Relaxed structures from a DFT study of an In vacancy near the interface of Al2O3 on cation-terminated In0.5Ga0.5As(001)

They can include metastable forms and reference structures, such as a clean host or a free molecule. Learned potentials proposed many of the starting structures, and made any amorphous part.

A periodic cell (Al58As48Ga28H2In27O98, net moment 1 μB), relaxed in HSE06:
261
Lattice="11.849 0 0 0 11.7451 0 0.4268 0.5867 31.418" pbc="T T T"
Ga 1.932 2.4 0.049
O 7.701 10.444 0.027
H 3.468 2.251 0.064
In 6.381 5.507 0.134
Ga 8.547 8.816 0.147
Ga 9.027 3.194 0.203
In 11.577 6.619 0.245
In 6.095 0.029 0.462
Ga 2.979 9.149 0.559
As 4.346 4.524 1.49
As 10.312 4.762 1.637
As 7.634 1.778 1.677
As 7.451 7.375 1.724
As 1.681 7.474 1.77
As 4.311 10.671 1.95
As 11.147 11.31 2.01
As 1.101 1.156 2.087
In 5.955 3.287 3.11
Ga 3.24 6.056 3.094
Ga 9.079 0.482 3.224
In 11.869 3.291 3.192
Ga 8.948 6.102 3.207
In 5.965 9.046 3.156
In 0.245 9.091 3.213
Ga 2.976 0.248 3.476
As 7.706 10.543 4.522
As 1.771 4.655 4.593
As 10.355 7.649 4.592
As 4.439 1.796 4.697
As 7.581 4.649 4.69
As 4.413 7.6 4.688
As 10.332 1.888 4.808
As 1.693 10.473 4.898
In 0.14 6.149 6.038
In 6.076 0.243 6.056
In 6.022 6.15 6.146
Ga 8.996 9.095 6.092
In 11.913 0.307 6.205
Ga 3.061 3.219 6.163
Ga 8.917 3.259 6.246
Ga 3.099 9.008 6.255
As 7.583 1.711 7.647
As 1.707 1.754 7.645
As 4.43 4.677 7.632
As 10.39 4.719 7.601
As 7.634 7.635 7.597
As 4.492 10.546 7.612
As 10.326 10.536 7.626
As 1.681 7.552 7.653
Ga 8.972 0.25 9.107
Ga 3.092 0.261 9.072
In 6.004 3.199 9.11
In 11.941 3.217 9.101
Ga 3.063 6.105 9.109
Ga 9.02 6.171 9.062
In 6.041 9.072 9.108
In 11.926 9.055 9.085
As 7.653 4.687 10.527
As 1.696 10.529 10.521
As 4.433 1.717 10.582
As 10.363 1.712 10.569
As 1.683 4.675 10.59
As 4.451 7.563 10.565
As 10.362 7.585 10.599
As 7.622 10.528 10.599
Ga 3.047 3.189 12.016
Ga 9.001 3.215 12.008
Ga 3.04 9.033 11.969
In 11.962 11.968 12.04
In 6.061 0.288 12.064
In 6.09 6.135 12.051
In 11.962 6.132 12.098
Ga 8.969 9.031 12.054
As 4.42 10.481 13.399
As 1.683 1.741 13.493
As 7.652 1.799 13.517
As 4.474 4.629 13.461
As 10.375 4.623 13.549
As 10.337 10.485 13.5
As 1.686 7.649 13.553
As 7.645 7.581 13.607
Ga 3.071 11.942 14.825
Ga 9.021 0.278 14.924
Ga 3.145 6.139 14.873
In 5.988 3.178 15.033
In 5.988 9.124 14.972
In 11.908 3.113 15.057
Ga 9.015 6.04 15.064
In 11.824 9.008 15.07
As 1.895 4.56 16.3
As 1.608 10.637 16.315
As 4.555 1.418 16.363
As 4.46 7.557 16.442
As 7.511 10.744 16.364
As 10.411 1.537 16.555
As 7.655 4.541 16.555
As 10.407 7.408 16.667
Ga 2.853 8.995 17.617
Ga 8.819 9.11 17.588
Ga 3.126 2.851 17.653
In 6.44 6.478 17.796
Ga 8.916 2.817 18.031
In 0.612 6.004 17.967
In 0.489 0.451 18.134
In 6.143 0.403 18.348
O 1.432 7.898 18.298
O 7.404 8.187 18.445
O 1.598 2.203 18.588
O 4.356 3.393 18.945
O 7.914 1.5 18.989
H 9.688 3.735 19.024
O 3.04 10.012 19.083
O 8.795 10.166 19.23
O 3.413 6.1 19.535
O 4.378 0.77 19.626
O 0.692 4.783 19.735
O 5.831 10.369 19.734
Al 4.604 4.898 19.791
O 6.108 5.875 19.794
Al 7.252 9.344 19.798
Al 0.976 8.493 19.858
O 11.342 9.375 20.014
Al 1.148 3.08 20.054
O 11.672 11.822 20.053
Al 4.095 10.842 20.162
Al 10.185 10.754 20.245
Al 4.4 2.312 20.582
Al 8.065 1.526 20.814
O 11.913 7.216 20.805
O 6.31 2.25 20.91
O 11.513 2.594 20.86
O 2.607 3.025 21.05
Al 3.165 6.906 21.015
O 2.322 8.413 21.002
O 9.653 0.595 21.25
O 7.236 8.272 21.24
Al 0.503 5.628 21.267
O 4.789 4.076 21.369
Al 6.263 6.75 21.357
O 8.597 3.166 21.521
Al 10.984 8.582 21.664
O 9.568 9.825 21.692
Al 11.466 0.948 21.759
O 3.262 10.724 21.826
Al 6.739 3.736 21.909
O 7.384 11.979 21.944
Al 10.324 3.357 21.963
O 2.184 5.727 21.988
O 4.625 6.976 21.989
O 4.307 1.316 22.202
O 10.954 5.008 22.182
Al 3.095 4.125 22.417
O 6.981 5.481 22.36
O 1.264 0.999 22.498
Al 2.215 9.382 22.51
Al 5.999 1.144 22.58
O 9.839 7.527 22.564
Al 8.418 8.678 22.607
O 0.402 9.308 22.7
Al 2.901 0.436 22.864
Al 9.033 11.477 22.881
O 11.054 2.403 23.288
O 6.525 2.748 23.353
O 10.916 11.617 23.354
Al 10.261 6.076 23.457
O 1.614 3.835 23.566
O 2.968 8.14 23.605
O 4.18 4.777 23.683
Al 3.862 6.585 23.746
O 8.403 10.045 23.812
Al 1.077 2.162 23.915
O 7.56 7.726 23.892
O 8.829 1.225 23.957
Al 7.328 6 24.052
O 8.98 5.179 24.229
O 2.03 10.394 24.154
Al 11.96 10.439 24.194
O 6.142 0.502 24.362
O 2.777 1.413 24.377
O 11.753 6.43 24.369
Al 7.319 1.807 24.571
Al 1.223 5.217 24.649
O 5.343 6.75 24.711
Al 10.33 1.662 24.873
Al 2.509 8.915 25.105
O 10.758 9.428 25.078
Al 5.082 4.743 25.22
O 2.664 6.053 25.181
Al 8.148 8.925 25.185
O 6.843 4.799 25.258
O 12.095 1.857 25.507
O 6.286 9.566 25.47
O 9.382 7.479 25.611
Al 11.296 7.787 25.608
Al 8.522 4.13 25.744
O 10.156 3.344 25.8
Al 5.974 11.263 25.819
Al 3.646 1.583 25.887
Al 5.492 8.074 25.877
O 4.597 3.143 25.964
O 7.746 2.501 26.077
O 1.118 8.569 26.117
O 12.114 11.102 26.109
O 1.11 4.401 26.213
O 3.798 8.528 26.255
O 9.695 12.223 26.273
Al 10.19 10.472 26.534
O 4.493 11.891 26.513
Al 11.602 3.427 26.847
O 8.569 9.669 26.778
Al 2.687 5.139 26.91
O 4.594 5.48 26.899
Al 0.712 0.864 27.04
O 11.233 6.604 26.977
O 2.327 1.637 27.075
Al 9.477 6.571 27.091
O 6.679 7.511 27.119
O 6.832 11.992 27.231
Al 8.326 1.21 27.289
O 8.685 5.043 27.304
Al 0.804 9.925 27.436
Al 4.85 3.771 27.715
Al 3.01 7.975 27.796
O 2.058 6.49 27.889
O 11.011 9.474 27.896
O 11.428 2.003 27.993
O 3.118 3.913 28.173
Al 5.763 6.365 28.2
Al 7.853 8.693 28.163
Al 0.385 6.149 28.32
O 2.232 9.387 28.411
O 0.959 11.469 28.415
Al 5.312 12.259 28.383
O 4.878 2.216 28.462
O 8.619 2.661 28.483
O 11.789 4.445 28.484
O 6.254 4.636 28.503
O 9.136 7.457 28.511
Al 3.047 2.048 28.662
O 4.456 7.572 28.66
Al 7.97 4.266 28.773
O 9.093 12.063 28.831
O 6.525 9.695 28.889
Al 10.029 1.781 29.107
O 3.652 12.001 29.099
Al 10.411 8.52 29.321
Al 2.309 10.941 29.404
O 11.726 7.211 29.589
O 8.841 9.512 29.594
Al 7.816 11.032 29.624
O 6.567 7.062 29.74
Al 5.51 8.523 29.745
O 1.717 2.205 29.837
O 6.421 12.156 29.821
Al 12.221 3.405 29.856
O 10.616 2.746 30.474
O 8.265 4.705 30.486
O 2.122 10.555 31.047
O 10.665 8.817 31.145
O 1.129 4.317 31.158
O 4.838 8.965 31.206

A periodic cell (Al116As96Ga56H4In55O196, charge +2, net moment 1 μB), relaxed in HSE06:
523
Lattice="11.849 11.7451 0 -11.849 11.7451 0 0.4268 0.5867 31.418" pbc="T T T"
In -5.259 17.385 0.015
In -5.383 5.758 0.074
O -3.94 10.603 0.125
In 0.51 11.855 0.077
Ga -2.712 14.888 0.093
Ga 2.735 3.295 0.249
Ga -2.781 3.376 0.22
Ga 2.678 15.081 0.21
In -0.343 18.369 0.199
In -0.398 6.688 0.257
O 8.169 10.65 0.279
In -5.669 11.832 0.433
In 6.229 11.724 0.55
Ga -8.98 9.286 0.719
Ga -2.847 9.29 0.841
Ga 2.944 9.172 0.864
Ga 9.255 9.293 0.993
As 4.431 4.735 1.492
As 4.332 16.587 1.502
As -1.562 16.506 1.622
As -1.579 4.861 1.736
As -4.168 13.561 1.654
As 7.584 13.649 1.657
As -4.222 19.221 1.713
As -4.315 7.527 1.782
As 1.56 7.484 1.839
As 1.703 13.441 1.812
As 1.453 19.416 1.791
As 1.727 1.778 1.941
As -7.458 10.692 1.926
As -1.277 10.788 1.885
As 4.453 10.624 2.045
In -0.463 21.05 2.895
In -0.01 3.275 3.135
In -5.92 14.975 3.07
In 0.051 14.991 3.093
In 5.832 15.119 3.101
Ga 3.023 17.962 3.143
Ga 3.104 6.058 3.174
In 6.019 8.9 3.233
Ga -2.817 12.113 3.232
Ga -2.985 6.17 3.323
In -5.899 9.032 3.251
In 0.092 9.135 3.324
Ga -2.955 17.807 3.269
Ga -8.904 12.028 3.427
Ga 3.008 12.129 3.401
Ga 8.645 12.38 3.479
As 1.687 4.635 4.64
As 7.596 10.503 4.645
As -4.237 10.562 4.613
As 1.671 16.438 4.589
As -1.551 19.348 4.638
As 1.421 22.209 4.56
As -1.543 1.858 4.737
As -4.361 4.674 4.7
As -1.541 7.631 4.714
As 4.354 7.569 4.709
As -7.55 7.654 4.697
As -7.421 13.525 4.697
As -1.523 13.605 4.695
As 4.448 13.588 4.726
As -4.338 16.345 4.678
As 1.701 10.562 4.787
In 0.046 0.265 6.147
In 0.093 6.147 6.124
Ga -8.976 9.104 6.114
In -5.836 11.997 6.133
In 0.077 17.903 6.088
Ga 3.035 3.204 6.167
Ga -2.973 3.272 6.216
In 5.986 6.114 6.161
In -5.917 6.196 6.161
Ga 8.989 9.043 6.164
Ga -2.913 9.118 6.154
Ga 3.042 9.079 6.212
In 6.001 12.023 6.153
In 0.046 12.078 6.15
Ga -2.928 14.965 6.188
Ga 3.01 15.023 6.152
As -7.525 10.563 7.549
As 1.639 1.746 7.605
As -1.531 4.711 7.614
As 4.383 4.673 7.635
As 1.66 7.606 7.636
As 7.563 7.623 7.614
As -4.295 7.655 7.61
As -1.539 10.582 7.607
As 4.419 10.559 7.637
As 10.296 10.562 7.62
As -4.274 13.469 7.638
As 1.661 13.528 7.614
As -1.531 16.453 7.593
As 4.371 16.461 7.634
As 1.614 19.358 7.627
As 7.573 13.483 7.652
In 0.044 3.211 9.091
Ga 3.027 6.138 9.102
Ga -2.907 6.186 9.075
In -5.928 9.11 9.063
In 0.039 9.095 9.075
In 5.99 9.082 9.121
Ga -8.835 12.025 9.077
Ga -2.901 12.015 9.112
Ga 3.026 12.046 9.083
Ga 8.95 12.015 9.121
In -5.862 14.953 9.103
In 0.044 14.976 9.09
In 5.969 14.983 9.097
Ga -2.89 17.906 9.078
Ga 3.007 17.914 9.099
In 0.028 20.832 9.099
As -4.255 4.708 10.542
As -4.29 10.536 10.543
As -10.218 10.562 10.541
As 1.642 10.563 10.53
As -4.256 16.445 10.548
As 1.633 4.698 10.551
As -1.527 7.611 10.56
As 4.403 7.584 10.569
As 7.591 10.541 10.58
As -7.47 13.491 10.552
As -1.524 13.484 10.569
As 4.391 13.505 10.56
As 10.326 13.48 10.577
As 1.633 16.458 10.555
As -1.534 19.347 10.577
As 4.392 19.348 10.564
Ga -2.881 3.247 12.016
Ga 3.006 3.233 11.998
Ga 8.943 9.049 12.047
Ga -2.924 9.053 12.018
Ga 2.987 9.055 11.971
In -5.83 12.056 12.015
In 6.026 12.063 12.022
Ga -2.882 14.984 12.016
Ga 3.008 14.99 11.998
Ga 2.981 20.807 11.979
In -5.824 6.167 12.059
In 0.068 6.157 12.07
In 6.028 6.152 12.074
In 0.068 12.013 12.058
In 11.918 12.013 12.072
In 0.071 17.905 12.081
As -7.471 10.526 13.362
As 4.385 10.521 13.355
As 1.634 1.823 13.49
As -1.501 4.659 13.54
As 4.396 4.663 13.482
As 1.646 7.647 13.542
As -1.557 10.502 13.479
As 10.304 10.504 13.501
As -4.249 13.557 13.482
As 1.64 13.563 13.477
As 7.613 13.561 13.487
As -1.502 16.402 13.539
As 4.409 16.415 13.475
As 1.65 19.397 13.549
As -4.213 7.59 13.571
As -4.215 19.333 13.582
Ga -8.79 12.029 14.772
Ga 3.065 12.024 14.763
Ga 3.037 6.125 14.943
In -5.874 9.151 14.88
In 5.975 9.153 14.889
Ga -2.88 12.044 14.892
Ga 8.98 12.052 14.905
Ga 3.051 17.875 14.935
In -0.062 9.007 15.041
In -5.896 14.949 15
In 5.964 14.956 14.996
In 0.069 3.235 15.1
Ga -2.836 6.076 15.076
In 0.074 14.974 15.083
Ga -2.836 17.815 15.074
In -0.048 20.755 15.056
As -10.263 10.711 16.227
As 1.585 10.702 16.208
As -4.412 10.767 16.31
As 7.451 10.767 16.315
As -7.348 13.232 16.345
As 4.527 13.219 16.33
As 4.496 7.575 16.372
As 4.503 19.321 16.372
As 1.748 4.71 16.506
As 10.371 13.349 16.504
As -1.488 13.353 16.477
As -4.22 16.289 16.523
As 7.637 16.287 16.531
As 1.773 16.437 16.476
As -1.458 7.451 16.678
As -1.452 19.19 16.672
Ga 2.893 9.057 17.407
Ga 2.904 20.809 17.408
Ga -3.1 9.109 17.494
Ga 8.771 9.114 17.498
Ga 3.093 14.647 17.633
Ga -8.787 14.66 17.654
In -5.438 6.448 17.794
In 6.412 6.454 17.788
In -11.428 12.248 18.035
In 0.41 12.252 17.992
Ga -2.986 14.57 18.003
Ga 8.874 14.573 18.025
O 1.537 8.001 18.169
O 1.552 19.739 18.158
In 0.498 6.193 18.334
In -5.76 12.141 18.286
In 6.116 12.142 18.291
In 0.515 17.931 18.274
O -4.473 8.159 18.393
O 7.388 8.164 18.379
O 1.618 2.127 18.618
O 1.638 13.858 18.574
O -3.999 13.238 18.929
O 7.876 13.235 18.962
O -7.507 15.078 18.958
O 4.36 15.069 18.952
H -2.218 15.459 19.023
H -2.218 3.719 19.052
O -9.011 10.026 19.092
O 2.849 10.022 19.087
O -3.081 10.15 19.12
O 8.781 10.153 19.132
O 3.384 6.014 19.53
O 3.403 17.754 19.511
Al 1.393 8.993 19.598
O -7.481 12.449 19.624
O 4.39 12.447 19.611
Al 1.388 20.721 19.59
Al 7.246 9.292 19.747
O -6.098 10.253 19.686
O 5.764 10.256 19.678
O 0.75 16.356 19.737
O 0.729 4.612 19.795
Al 4.6 4.84 19.795
Al -4.61 9.291 19.762
Al 4.609 16.573 19.796
O -5.764 17.583 19.78
O 6.099 17.563 19.787
O -0.31 21.082 19.825
O -0.302 9.335 19.859
O -0.176 11.757 19.916
O 11.691 11.764 19.974
Al 1.176 2.955 20.113
Al -1.63 10.622 20.119
Al 10.23 10.632 20.137
Al 4.079 10.787 20.142
Al 1.188 14.693 20.057
Al -7.783 10.789 20.151
O -0.031 6.949 20.481
O -0.002 18.704 20.459
Al -7.442 14 20.588
Al 4.419 13.992 20.583
Al -3.799 13.216 20.746
Al 8.07 13.224 20.782
O -0.333 14.224 20.823
O -0.333 2.488 20.916
O -5.54 13.951 20.913
O 6.328 13.964 20.928
O 2.333 20.067 20.94
Al 3.131 6.812 21.01
O 2.308 8.323 20.954
Al 3.134 18.545 20.991
O 2.637 2.923 21.11
O -2.233 12.227 21.108
O 2.633 14.66 21.078
O -4.619 8.2 21.2
O 7.245 8.206 21.18
O 9.63 12.223 21.162
Al 0.505 17.245 21.216
Al 0.485 5.51 21.274
Al 6.245 6.711 21.348
Al -0.795 8.337 21.348
Al -0.791 20.078 21.321
Al -5.605 6.696 21.35
O -2.219 9.525 21.403
O -7.058 15.772 21.379
O 4.78 15.765 21.386
O -2.193 21.276 21.421
O -3.236 14.832 21.493
Al -0.37 12.558 21.597
O 8.632 14.828 21.563
Al 11.487 12.558 21.658
O -8.629 10.644 21.814
O 3.237 10.626 21.795
O -4.457 11.939 21.929
Al -1.508 14.999 21.932
Al -5.092 15.433 21.909
Al 6.776 15.432 21.931
Al -1.491 3.273 22.037
O 2.157 5.665 22.012
O 4.6 6.931 21.984
O 7.403 11.96 21.97
O 2.159 17.387 21.982
O 4.592 18.637 21.978
O -7.504 12.97 22.206
O 4.351 12.95 22.187
O -0.843 16.63 22.195
O -0.844 4.908 22.287
O -4.872 17.182 22.347
Al 3.12 4.084 22.443
O 1.292 12.66 22.388
Al 3.105 15.805 22.419
O 6.977 17.18 22.366
O -1.903 7.392 22.486
Al -3.308 8.547 22.491
O 0.389 9.043 22.533
Al 2.206 9.256 22.469
O -10.581 12.678 22.487
O -1.906 19.123 22.458
Al -3.306 20.298 22.477
O 0.395 20.802 22.485
Al 2.209 20.991 22.458
Al -5.814 12.852 22.61
Al 6.027 12.851 22.628
Al -2.817 11.497 22.797
Al 9.03 11.508 22.846
Al -8.936 12.142 22.831
Al 2.918 12.104 22.82
O -0.93 11.437 23.007
O 10.919 11.45 23.095
O -0.793 14.081 23.272
O -0.769 2.353 23.389
O -5.268 14.451 23.363
O 6.557 14.452 23.387
Al -1.542 17.727 23.428
Al -1.527 6.049 23.533
O 1.685 3.753 23.631
O 2.958 8.118 23.625
O 1.647 15.477 23.596
O 2.911 19.788 23.599
O 4.218 4.77 23.691
O -3.243 9.966 23.655
O 8.565 9.963 23.657
O 4.175 16.454 23.719
Al 3.885 6.581 23.79
O -4.186 7.693 23.848
Al 0.007 10.224 23.811
Al 1.067 13.795 23.783
Al 3.871 18.264 23.774
O -4.209 19.426 23.8
Al 0.008 21.928 23.808
Al 1.092 2.084 23.92
O -2.953 12.906 23.954
O 8.908 12.918 24.015
Al -4.522 17.725 24.035
Al -4.566 5.998 24.059
O 1.839 10.325 24.067
O 1.832 21.992 24.087
O -2.857 16.903 24.226
O -2.861 5.195 24.287
O -5.626 12.217 24.376
O 6.226 12.215 24.413
O -9.044 13.007 24.411
O 2.843 12.997 24.376
O -0.093 18.081 24.428
O -0.026 6.376 24.451
Al -4.456 13.523 24.593
Al 7.385 13.531 24.609
Al 1.298 5.162 24.699
Al 1.216 16.839 24.697
O 5.384 18.52 24.651
O 5.342 6.805 24.758
Al -1.493 13.433 24.908
Al 10.366 13.485 24.985
Al 8.173 8.921 25.072
Al -3.596 8.952 25.084
Al 2.458 8.974 25.09
Al 2.429 20.621 25.068
O -0.896 21.163 25.111
O 2.731 5.996 25.249
O -0.774 9.572 25.243
O 0.287 13.208 25.248
Al 5.095 16.291 25.223
Al -6.774 16.435 25.246
O 6.837 16.497 25.247
O 2.636 17.715 25.231
O -5.006 16.544 25.261
O 6.383 9.535 25.4
O -5.45 9.552 25.376
O 0.306 1.776 25.526
O -2.304 7.58 25.534
O -2.444 19.265 25.603
Al -0.557 19.443 25.638
Al -0.384 7.785 25.705
Al -3.278 15.897 25.727
Al -3.29 4.166 25.754
Al -6.347 8.115 25.799
Al -5.727 11.232 25.84
O -1.58 15.111 25.804
O -1.614 3.387 25.896
Al 5.435 8.152 25.921
Al 6.133 11.216 25.875
Al 3.745 13.141 25.898
Al -8.127 13.224 25.912
O 4.683 14.702 25.982
O -7.22 14.81 25.976
O -3.973 14.267 26.062
O 7.863 14.259 26.093
O 3.787 20.307 26.137
O 1.301 8.325 26.218
O 3.774 8.761 26.224
O 1.181 4.352 26.279
O -2.052 12.252 26.28
O 9.796 12.264 26.339
O 1.083 16.011 26.274
O 1.197 20.186 26.292
O -7.23 11.812 26.534
O 0.317 22.83 26.505
O 8.616 9.737 26.641
Al 10.287 10.496 26.554
O 4.644 11.772 26.583
O -3.216 9.697 26.691
Al -1.52 10.513 26.701
Al 0.792 12.787 26.845
O 4.578 5.372 26.939
O 4.572 17.053 26.852
Al -0.192 3.506 26.959
Al 2.695 5.123 27.041
Al -2.422 6.68 27.039
Al 2.669 16.75 26.968
O -0.707 18.301 27.037
Al 0.782 0.916 27.054
O -0.667 6.598 27.056
O -5.242 7.464 27.055
O 6.621 7.51 27.126
O 0.276 11.179 27.078
Al -0.382 15.397 27.081
Al -2.487 18.406 27.126
O -4.842 12.038 27.193
O -9.411 13.244 27.177
O 2.457 13.17 27.151
O -3.169 5.115 27.273
O 7.016 12.016 27.261
Al 8.464 13.02 27.349
O -3.116 16.794 27.291
Al -3.34 13.028 27.364
Al 2.834 19.617 27.542
Al 2.644 8.105 27.595
Al 0.772 21.573 27.625
Al -6.931 15.429 27.737
Al 4.902 15.37 27.741
O -0.234 13.817 27.884
O 1.974 18.109 27.903
O -0.292 2.026 28.037
O 1.97 6.462 27.998
Al -4.211 8.846 28.027
Al 7.7 8.936 28.05
O -0.892 21.227 28.011
Al 5.659 18.078 28.116
Al 5.651 6.355 28.155
O -0.987 9.449 28.221
O 3.157 15.497 28.188
O 3.165 3.798 28.272
Al -6.343 12.102 28.343
Al 0.301 6.174 28.425
O -2.967 7.477 28.449
O 4.215 7.581 28.415
O -5.803 9.716 28.414
Al 5.521 12.049 28.436
O -6.821 13.852 28.438
Al 0.309 17.944 28.403
O 2.25 21.043 28.428
O 6.111 9.751 28.502
O 5.005 13.807 28.507
O -3.044 14.403 28.542
O 8.708 14.538 28.533
O -5.551 16.382 28.508
O 6.25 16.392 28.519
O 4.264 19.178 28.454
O -2.913 19.308 28.512
O 0.032 4.43 28.591
Al 0.399 10.414 28.626
O 1.998 9.534 28.695
Al -3.819 15.948 28.74
O -0.059 16.244 28.666
O -2.549 12.053 28.817
Al -8.628 13.691 28.754
Al 3.158 13.654 28.772
Al 7.986 16.134 28.762
O 1.117 23.201 28.841
O 9.393 12.265 28.982
O -8.017 11.943 29.139
O 3.816 11.878 29.202
Al -1.221 13.137 29.233
Al 10.173 13.801 29.173
Al -1.846 8.472 29.439
Al -6.675 8.602 29.425
Al 5.237 8.575 29.444
O 8.626 9.675 29.431
Al -1.701 20.357 29.387
O -3.397 9.512 29.501
Al -8.959 10.561 29.493
O -0.289 19.024 29.598
O -0.413 7.11 29.686
O -0.044 11.767 29.736
O 6.222 7.13 29.775
O -5.591 7.209 29.758
Al 3.063 10.462 29.776
Al -3.712 11.172 29.784
O -5.26 12.037 29.823
Al 8.313 11.27 29.931
O 6.693 12.017 29.93
O 1.783 13.865 29.921
O 1.695 1.983 29.953
Al 0.644 3.543 30.019
Al 0.681 15.263 29.99
As -11.016 12.162 30.428
O -3.5 16.493 30.445
O -3.562 4.856 30.486
O -7.829 9.457 30.451
O -1.054 2.963 30.574
O 4.207 9.364 30.603
O -0.919 14.425 30.553
H -7.764 14.789 30.703
H 4.181 15.035 30.687
O 1.569 4.574 31.039
O 1.512 16.405 31.02
O -9.769 11.059 31.07
O -1.227 20.7 31.117
O -1.383 8.815 31.156
O 2.174 10.777 31.256
